FeAsO4 [C2], Sn substituting for Fe, 1 in 4 | r2SCAN | substitution energy 1.12 eV
BiGa2SbO8 [Cmmm], (100) surface, 9.7 Å film | r2SCAN+D3(BJ) | calculated band-gap energy 0.00 eV
BiAg5Mg4 [P4/mmm] | LDA | calculated band-gap energy 0.00 eV
Ca3Al2Ge4 [C2/m] | PBEsol | calculated band-gap energy 0.00 eV
CoSr3C3N3 [P63/m] | HSE06 | average volume per atom 17.5 Å³ per atom
Sn4CuAuNi2 [P-3m1], Zn_Sn center (next to 3 Cu and 3 Ni), 1 in 16 | r2SCAN | DOS within ~0.4 eV of EF 0.435 states/eV per atom
ordered SnS1.5Se0.5 [Cm] | r2SCAN+D3(BJ) | average volume per atom 23.8 Å³ per atom
BaMgPt2Al [I-4m2], (100) surface, 8.6 Å film | rVV10 | work function φ 3.53 eV
MoTa8 [I4/mmm], N_i⁰ center, 27-atom cell, from the pure elements | PET-OMAD-S (machine-learned potential) | formation enthalpy -2.81 eV
ordered ZnS0.2Se0.4Te0.4 [Cm] | Stillinger-Weber (force field) | average volume per atom 24.5 Å³ per atom
Mo8Ta3 [C2/m] | SG4 | DOS within ~0.4 eV of EF 0.497 states/eV per atom
MnRuFeAl [R3m] | HSE06 | DOS within ~0.4 eV of EF 0.412 states/eV per atom | spin polarisation of the electronic states near the Fermi level -19.72 % | largest local magnetic moment (spin contribution) 3.881 Bohr magnetons
Nb3N2 [R-3c], V_Nb⁰ center, 40-atom cell, Nb-rich | optB88-vdW (remark: doubtful: it includes the strain energy of another functional's geometry) | formation enthalpy 2.00 eV
BaCuSb [P63/mmc], (11-20) surface, 9.1 Å film | N12 | electron affinity (EA) 2.25 eV
Cu2Ag7 [P-1], (100) surface, 19.2 Å film | PBEsol | avg. NN distance rNN 2.686 Å | height difference between the highest and lowest nuclei in the film 18.50 Å | minimum distance between any two atoms 2.599 Å
AlRhU [P-62m], Ir_Rh center (next to 6 Al and 3 U), 1 in 9 | HSE06 | DOS within ~0.4 eV of EF 0.498 states/eV per atom | spin polarisation of the electronic states near the Fermi level 6.82 % | total magnetization of the cell 20.48 Bohr magnetons | largest local magnetic moment (spin contribution) 1.990 Bohr magnetons